Se-substituted polar orthorhombic HfO2 (Pca2_1) with Se on 1.56% of the anion sites, stress-free, Hf32O63Se cell, single domain, axis 1 the long one and 3 along the polarization as counted from fluorite by PBEsol (remark: not checked against measurements) → stiffness coefficient C11 379 GPa, stiffness coefficient C22 380 GPa, stiffness coefficient C33 370 GPa, stiffness coefficient C23 129 GPa, stiffness coefficient C13 113 GPa, stiffness coefficient C12 154 GPa
polar orthorhombic (Pca21) Hf0.5Zr0.5O2 with Sn on 6.25% of the cation sites, (111) film at +2% biaxial strain, one quasi-random Hf15Zr15Sn2O64 cell, single domain, axis 1 the long one and 3 along the polarization as counted from fluorite by PBEsol (remark: not checked against measurements) → stiffness coefficient C11 246 GPa, stiffness coefficient C22 354 GPa, stiffness coefficient C33 350 GPa, stiffness coefficient C23 105 GPa, stiffness coefficient C13 56 GPa, stiffness coefficient C12 86 GPa